Computed values

Within ωB97M-V/SMD//B3LYP-D4 with 12 explicit outer waters, [GeF3(OH)3]²⁻ dissolved in water (octahedral, singlet) is found to have a combined IAO charge of all outer-sphere H2O molecules of -0.47 e.
an O vacancy in amorphous In-Zn oxide (In:Zn = 1:2) (156-atom sample no. 6) was studied in DD-PBE0 + transition-state theory with r2SCAN prefactors (remark: a learned potential made the glass; not checked against measurements; the highest saddle's energy is only estimated), where its log10 of the defect diffusion coefficient in cm²/s for charge state +2 at 100 °C equals -17.7, its log10 of the defect diffusion coefficient in cm²/s for charge state +2 at 200 °C equals -14.0, its log10 of the defect diffusion coefficient in cm²/s for charge state +2 at 300 °C equals -11.7 and its log10 of the defect diffusion coefficient in cm²/s for charge state +2 at 400 °C equals -10.2.
Within scalar-relativistic CCSD(T), a pair of neutral Pt and Pb atoms in vacuum (lowest electronic state found, relative to the separate atoms) (remark: not checked against measurements) is found to have a pair interaction energy at an interatomic distance of 0.45 Å of 8297.4 eV, a pair interaction energy at an interatomic distance of 0.9 Å of 619.0 eV, a pair interaction energy at an interatomic distance of 1 Å of 389.6 eV and a pair interaction energy at an interatomic distance of 1.1 Å of 250.0 eV.
Within PBE0-D3(BJ), gaseous SiF3(OSiMe3) is found to have a permanent dipole moment of 3.05 D, a HOMO level of -8.71 eV, a calculated HOMO-LUMO separation of 8.27 eV, a zero-point vibrational correction of 330.2 kJ mol⁻¹, a S⦵(298 K) of 476 J/(mol K) and a harmonic wavenumber of the strongest infrared band of 1161 cm-1.
Mo-doped polar orthorhombic (Pca2_1) HfO2 with Mo on 12.5% of the cation sites and compensating vacancies on 6.25% of the cation sites (stress-free, one quasi-random Hf26Mo4O64 cell) was studied in DFT-PBEsol, where its average clamped static dielectric constant equals 27.5, its κ along the long axis a (static, fixed strain) equals 22.8, its low-frequency dielectric constant along [010], clamped cell equals 29.3 and its static dielectric tensor component ε_33 at fixed strain, with 3 along the polar axis c equals 30.5.
Within transition-state theory on rev-vdW-DF2//r2SCAN+rVV10, the reaction benzaldehyde → C7H5O* + H* (by C-H scission) on bare W(110) surface (1.13 nm² cell, gas at 10 Pa) (remark: this method missed its lab check on sticking probabilities; a lower path may exist; assumes that the H is carried off) is found to have a log10(net TOF / s⁻¹) at 150 °C, without competing reactions of 4.4, a log10(net TOF / s⁻¹) at 250 °C, without competing reactions of 4.3, a log10(net TOF / s⁻¹) at 350 °C, without competing reactions of 4.3 and a log10(net TOF / s⁻¹) at 450 °C, without competing reactions of 4.3.
the gas-phase dissociative electron attachment e⁻ + WF2Cl2 → WFCl2⁻ + F was studied in PBE0-D3(BJ)//ωB97X-D3(BJ) (remark: not checked against measurements; a ground state's spin is unsure), where its thermodynamic threshold (T = 0 K) equals 3.46 eV.
Within transition-state theory on optB88-vdW//r2SCAN+rVV10, MoCl5 adsorbed on a full inhibitor layer of acetylacetone (enol) (bound by Hacac → C5H7O2* + ½ H2; 2.5 per nm²), less one molecule per cell, on bare Ru(0001) (1.57 nm² cell) (remark: not checked against measurements; with estimated vibrations) is found to have an Arrhenius activation energy for molecular desorption (400 °C) of 2.67 eV, a base-10 logarithm of the rate constant for desorption of the intact molecule in s⁻¹ at 250 °C of -7.1, a base-10 logarithm of the rate constant for desorption of the intact molecule in s⁻¹ at 400 °C of -1.4 and a base-10 logarithm of the rate constant for desorption of the intact molecule in s⁻¹ at 550 °C of 2.3.
an additional H2O unit in noncrystalline In2O3 (present as the molecule or as two hydroxyl species) (at a site beside a void where it rests at charge 0 as two hydroxyls, with O bonded to In at 2.19 Å, In at 2.20 Å, In at 2.62 Å, and O bonded to In at 2.21 Å, In at 2.23 Å) was studied in DD-PBE0 (remark: a learned potential made the glass; not checked against measurements, and a related check on crystals missed; one site in one model), where its E_2OH − E_molecule equals -0.37 eV.
Within DFT-r2SCAN, a Sn–O defect pair (Sn_Hf–O_i) in monoclinic hafnium oxide (charge -2) (remark: such values missed their lab check) is found to have an initial-state O 1s core-level binding-energy shift relative to the perfect crystal (single atom 1.6 Å from the defect center, lower value of the 2 inequivalent sites at that distance) of -1.30 eV, an initial-state O 1s core-level shift (CLS, binding-energy scale) from pristine bulk for one atom in the shell 1.6 Å from the defect center, higher in value of the shell's 2 site classes of -0.79 eV, an initial-state O 1s BE shift vs. pristine bulk (one atom, 2.0 Å from defect center) of -0.21 eV, an initial-state O 1s BE shift vs. pristine bulk (one atom, 2.1 Å from defect center) of -0.36 eV, an initial-state O 1s BE shift vs. pristine bulk (one atom, 2.2 Å from defect center) of -0.13 eV and an initial-state O 1s BE shift vs. pristine bulk (one atom, 2.8 Å from defect center) of -0.59 eV.
Within a collision-limit estimate on PBE0-D3(BJ), the gas-phase reaction Zr(vinyl)(NMe2)3 → Zr(NMe2)3 + vinyl (remark: not checked against measurements) is found to have a log10 of an upper bound on the high-pressure rate constant in s⁻¹ at 200 °C of -18.2, a log10 of an upper bound on the high-pressure rate constant in s⁻¹ at 300 °C of -11.8 and a log10 of an upper bound on the high-pressure rate constant in s⁻¹ at 400 °C of -7.2.
An O atom (bonded to 1 In and 3 Zn at 1.96 to 2.23 Å) in amorphous In-Ga-Zn oxide (In:Ga:Zn = 1:3:6) (defect-free, quenched sample 2) was studied in HSE06 on r2SCAN geometries (remark: such values missed their lab check; a learned potential made the glass), where its ¹⁷O quadrupolar coupling constant C_Q equals -2.81 MHz.
Within PBEsol (partly with r2SCAN force constants) + T-matrix and Boltzmann transport, a Si atom occupying a Ga lattice site (Si_Ga) in beta-gallium oxide (C2/m) (tetrahedral Ga site, charge +1, no free-carrier scattering, 1e20 defects/cm³, averaged over directions) (remark: the same calculation in r2SCAN missed its lab check on dopants that give free carriers; the defect's scattering is probably a little low) is found to have a LTC at 300 K with a 20 nm boundary MFP of 5.26 W/m·K, a LTC at 300 K with a 100 nm boundary MFP of 8.38 W/m·K and a LTC at 300 K with a 1000 nm boundary MFP of 12.6 W/m·K.
the (201)[010] symmetric tilt grain boundary in θ-CuAl2 was studied in DFT-PBEsol (remark: not checked against measurements; sensitive to the k-points), where its grain-boundary energy, γ_GB equals 0.245 J m⁻².
the aqueous Si(OH)2F-OSi(OH)3 + H3PO4 reaction (Si–O cleavage, SiO2 cluster model) (3 further explicit waters, etchant at 1 mol/L, associative path) was studied in PBE0-D3(BJ)/SMD//B3LYP-D4 (remark: this method missed its lab check), where its ΔG(separated reactants → product complex) at 25 °C equals 25.0 kJ mol⁻¹.
gaseous CHCl3 (name: trichloromethane) was studied in ωB97X-D3(BJ), where its C-H internuclear distance equals 1.084 Å, its C–Cl interatomic distance (central atom to ligand) equals 1.758 Å, its θ(Cl–C–Cl) equals 111 degrees and its Cl–C–H interatomic angle equals 108 degrees.
A Mn atom occupying a Si lattice site (Mn_Si) in 4H-silicon carbide (on the hexagonal site of Si, net spin 2 μB at charge +1 and 3 μB at charge 0) was studied in HISS (remark: such values missed their lab check), where its emission linewidth at 0 K for electron capture by the +1 charge state equals 0.40 eV and its emission linewidth at 0 K for hole capture by the 0 charge state equals 0.37 eV.
Within r2SCAN+rVV10, the reaction Ru(C5H5)* + H2 → RuH* + CpH on TiN(111), with a full layer of O in the places of the next N, and H on one O in three, carrying the product of O-H* + RuCp2 → O-Ru(C5H5)* + CpH (0.93 nm² cell) (remark: an unconfirmed saddle; its electronic state is in doubt; the saddle covers only an earlier part of the step) is found to have a q_B(reacting Ru, TS) from Bader charge analysis of 0.82 e.
An O atom (bonded to 1 In, 1 Ga and 2 Zn; 3.89 Å from the defect) at an O vacancy (charge +2; the missing O was bonded to 3 In and 1 Zn; nearest metals In at 2.2 Å, In at 2.4 Å, In at 2.8 Å, In at 3.3 Å and Zn at 3.5 Å) in amorphous InGaZnO4 of low density (5.53 g/cm³) was studied in DFT-r2SCAN (remark: such values missed their lab check; a learned potential made the glass; includes a lasting rearrangement of the glass), where its ¹⁷O quadrupolar coupling constant C_Q equals 4.09 MHz and its electric field gradient asymmetry parameter equals 0.56.
Within RPBE//rev-vdW-DF2, CH3NC_ads → CH3N_ads + C_ads on TiSi2(021) (C49 phase, Si surface termination, Miller indices for a < c < b) (remark: not checked against measurements) is found to have a reaction energy at infinite separation of the adsorbed species of -1.06 eV.
Within DFT-r2SCAN, S at the Σ13 (431)[-111] STGB in fcc Cu (one solute atom per 0.98 nm²) (remark: this method missed its lab check) is found to have a minimum segregation energy over all sites, relative to a substitutional site in bulk Cu (negative if bound) of -1.09 eV.
Within r2SCAN+rVV10 on rev-vdW-DF2 geometries, an ordered monolayer of the carboxylic acid C19H38O2 (R-COOH → RCOO* + H*, R = octadecyl, H* on a surface anion) on unmodified ZrO2(-111) in the monoclinic phase (remark: not checked against measurements; a small difference, which magnifies errors) is found to have a grafting energy per additional molecule between grafting densities of 2.25 and 4.51 nm⁻² (negative = favourable) of -3.2 eV.
Within PBEsol + Boltzmann transport, Si-terminated fluorite CoSi2(111) with an ordered adlayer of one O atom per primitive surface cell (cut with its top layer 0.77 Å above the next (Co) layer, primitive surface cell) (remark: the same calculation in r2SCAN missed its lab check on pure metals; the layer's order was imposed; the layer has no moiré or disorder to scatter from) is found to have a degree of diffuse electron scattering, 1 - p (0 when purely specular) of 0.336 and a surface-scattering contribution to the resistivity–thickness product per surface, thick-film limit of 6.25 μΩ cm nm.
A surface Si atom (bonded to H and 3 Si; 0.3 Å below the adsorbate-free surface's top heavy atom) beside reacted H2S (split into SH (on Si) and H (on Si)) on pristine p(2×2)-reconstructed Si(100) with buckled dimers (coverage 0.85 per nm²) was studied in r2SCAN on r2SCAN+rVV10 geometries (remark: other products may be lower), where its ground-state QTAIM charge of Si equals 0.73 e and its Bader charge on Si in the core-hole state, including the charge of the hole equals -0.71 e.
the Pt vacancy on Al-terminated fluorite PtAl2(111) (ideal cut, lowest-energy termination) was studied in DFT-PBEsol (remark: the same calculation in r2SCAN missed its lab check on pure metals' adatoms), where its migration energy E_m equals 2.12 eV and its Q (E_f + E_m) for the stoichiometric crystal at 300 °C equals 3.53 eV.
The band of the Si-O stretch of OH bonded to Si (mixed with the motion of the slab's own bonds; 4 modes per cell) at the reacting site before the step O-H* + SiMe2(NMe2)2 → O-SiMe(NMe2)2* + CH4 on amorphous SiO2 with 4.1 OH per nm² (1.5 nm² cell) was studied in r2SCAN+rVV10 (remark: not checked against measurements; one small patch, and a learned potential made the glass), where its IR intensity per cell from the dynamic dipole normal to the surface equals 270 km/mol.
Within r2SCAN+rVV10, the etch step F2(g) → F (on a further Ge and a further Ge) + F (on the site's neighbour Ge), with the surface's Ge-Ge parted (the first reaction of F2 near the Ge-Ge dimer bond of (*Ge)2(*GeF)GeF) on dimerized Ge(100)-(2×1) with one terminal Ge-F bond per dimer atom (1.28 nm² cell) (remark: its k-points omit Γ, so the gap may be too wide) is found to have a highest occupied orbital energy of the initial slab on the absolute vacuum scale of -7.30 eV and a pre-reaction lowest unoccupied energy level of the slab with respect to vacuum of -5.94 eV.
decomposition of surface-bound CH2NH2 to CH2NH* and H* on Ru/Si-terminated CsCl-type RuSi (110) was studied in r2SCAN+rVV10//rev-vdW-DF2 (remark: the same calculation in rev-vdW-DF2 missed its lab check), where its E_TS − E_IS, with the adsorbed reactant as initial state equals 1.42 eV.
An O atom occupying a N lattice site (O_N) in aluminum nitride (charge +1, no free-carrier scattering, 1e20 defects/cm³) was studied in HSE06 (partly with r2SCAN force constants) + T-matrix and Boltzmann transport (remark: the same calculation in r2SCAN missed its lab check on dopants that give free carriers; the defect's scattering is probably a little low), where its 300 K lattice thermal conductivity k_⊥c equals 304 W/m·K and its c-axis lattice thermal conductivity κ_L at 300 K equals 274 W/m·K.
The band of the C-H stretch of CH3 bonded to N (the lower in wavenumber of 2 such; 2 modes per cell) at the reacting site after the step N-H* + SiMe3(NMe2) → N-SiMe2(NMe2)* + CH4 on β-Si3N4(0001) with 6.0 NH2 and 6.0 NH per nm² (1.5 nm² cell) was studied in r2SCAN+rVV10 (remark: not checked against measurements; the product may have lower forms), where its IR intensity per cell from the dynamic dipole normal to the surface equals 120 km/mol.
Within ωB97M-V/C-PCM//B3LYP-D4, the hydrolytic cleavage by H3O⁺(aq) of the Si–O bond in Si(OCH3)2(CH2CH2CH3)-OCH3 (3 further explicit waters, etchant at 1 mol/L, associative path) (remark: this method missed its lab check; probably too high, as the hydronium must stay beside the bond) is found to have a ΔG‡(25 °C, largest rise from reactants or any earlier minimum) of 82.7 kJ mol⁻¹ and a lg(k/s⁻¹) per bond from Eyring theory at 25 °C and c(etchant) = 1 mol/L of -1.7.
a Si3≡Si• dangling bond near the HfO2/Si(001) interface (0.6 Å into the Si from interface 1, the upper (001) face of Si against HfO2, total charge 0, reaction: Si• + H2O → Si-OH + H) was studied in r2SCAN+rVV10 (remark: one path at one site in one model; the released atom ends up bonded, not free; an end point may not be fully relaxed; not checked against measurements), where its reaction energy equals 0.29 eV.